DFT results

[vdW-DF-C09] C4SiTa2Ti (P3m1), biaxially strained by +2% in the (10-10) plane: density of states within about 0.2 eV of the Fermi level = 0.492 states/eV per atom
[SCAN] AlCr2Mn3 (P4/mmm), external pressure of 10 GPa: density of states within about 0.2 eV of the Fermi level = 0.462 states/eV per atom
[r2SCAN+rVV10] Nb7Ta3 (C2/m): density of states within about 0.2 eV of the Fermi level = 1.358 states/eV per atom
[GGA-PBEsol] HfZrSiSe6 (P3m1): density of states within about 0.2 eV of the Fermi level = 0.446 states/eV per atom
[BLYP] Al5PdY (P4/mmm): density of states within about 0.2 eV of the Fermi level = 0.341 states/eV per atom, shear modulus (Hill average) = 44.51 GPa, Young's modulus (Hill average) = 110.3 GPa, elastic constant C11 = 151.9 GPa, elastic constant C12 = 12.65 GPa, elastic constant C13 = 39.85 GPa
[GGA-PBEsol] S3Se2TeZr3 (P3m1): density of states within about 0.2 eV of the Fermi level = 0.195 states/eV per atom
[GGA-PBEsol] fluorite-type PtSn2 (Fm-3m), biaxially strained by -0.75% in the (111) plane: density of states within about 0.2 eV of the Fermi level = 0.347 states/eV per atom, mean Fermi velocity = 8.686 10⁵ m/s, energy relative to the unstrained cell = 1.013 meV/atom, mean in-plane stress, positive in tension = -0.880 GPa
[GGA-PBEsol] NiCu (P3m1), at 8 GPa: density of states within about 0.2 eV of the Fermi level = 1.116 states/eV per atom, mean Fermi velocity = 2.536 10⁵ m/s, spin polarisation near the Fermi level = -59.00 %, largest spin moment on one atom = 0.398 μB
[OFR2] HfTaCN (P3m1): density of states within about 0.2 eV of the Fermi level = 0.458 states/eV per atom
[SCAN] Ir2LaSn2 (I4/mmm): density of states within about 0.2 eV of the Fermi level = 0.352 states/eV per atom
[GGA-PBEsol] Al3As2InN2 (Cmm2): density of states within about 0.2 eV of the Fermi level = 0.227 states/eV per atom
[r²SCAN] Pd3Y2Zn (P4/mmm), biaxially strained by +2% in the (001) plane (remark: doubtful: the k-mesh, or the interpolation on it, may be too coarse): density of states within about 0.2 eV of the Fermi level = 0.475 states/eV per atom, energy relative to the unstrained cell = 7.936 meV/atom, mean in-plane stress, positive in tension = 3.216 GPa
[GGA-PBEsol] YAu4In (Cmmm): density of states within about 0.2 eV of the Fermi level = 0.485 states/eV per atom
[GGA-PBEsol] MoN4Ti2Zr (R3m), biaxially strained by -1% in the (0001) plane (remark: doubtful: the average over energy may be far from the value at the Fermi level itself, and can even change the other way): density of states within about 0.2 eV of the Fermi level = 0.437 states/eV per atom
[AM05] La2Pt4GaAl3 (P-4m2): density of states within about 0.2 eV of the Fermi level = 0.781 states/eV per atom
[HSE] HfS3SnTe, 2D form: density of states within about 0.2 eV of the Fermi level = 0.138 states/eV per atom